First-principles data

Q: What does r2SCAN+D3 give for amorphous Ge18Si6Te30.4Se45.6 (remark: a learned potential made the glass)?
A: The formation energy is -0.120 eV/atom.

Q: What does a learned potential give for amorphous Si0.45Ta0.45La0.1O1.227N0.632?
A: The density is 5.588 g/cm³, the number density is 70.51 atoms/nm³ and the mean coordination of the cations is 4.909.

Task: estimate the r2SCAN meta-GGA result for amorphous Si0.57Al0.27Y0.16O0.987N0.532 (remark: a learned potential made the glass).
Answer: static dielectric constant 9.51

Task: estimate the r2SCAN with HSE06's shift result for amorphous ZrO2 (remark: a learned potential made the glass).
Answer: calculated Tauc gap 5.07 eV and refractive index at 633 nm 2.220

Task: estimate the r2SCAN with HSE06's shift result for amorphous Ge17Se50Te33 (remark: a learned potential made the glass; this method failed a lab check: Tauc gap, between like materials).
Answer: calculated Tauc gap 1.11 eV

Task: estimate the r2SCAN with HSE06's shift result for amorphous Ge5Te20Se75 (remark: a learned potential made the glass).
Answer: refractive index at 1550 nm 3.096

Task: estimate the r2SCAN+rVV10 result for amorphous 45.9Ta2O5·27.5La2O3·10.1Nb2O5·16.5TiO2 (remark: a learned potential made the glass).
Answer: density 6.739 g/cm³, Young's modulus 91.0 GPa, mean coordination of the cations 6.24, mean bond length 2.163 Å and formation energy -3.29 eV/atom

Q: What does r2SCAN with HSE06's shift give for amorphous 91.3SiO2·8.7P2O5 (remark: a learned potential made the glass)?
A: The calculated Tauc gap is 7.85 eV and the refractive index at 633 nm is 1.478.